First-principles data

[r²SCAN] tetragonal Ge3Nb5: volume = 16.7 Å3/atom
[r²SCAN+rVV10] Ba2CBi [Cc]: volume = 34.2 Å3/atom
[r²SCAN] K24Mo11O45 [No. 1]: volume = 19.0 Å3/atom
[HSE06] Ba2O7Ra2 [No. 129]: volume = 18.3 Å3/atom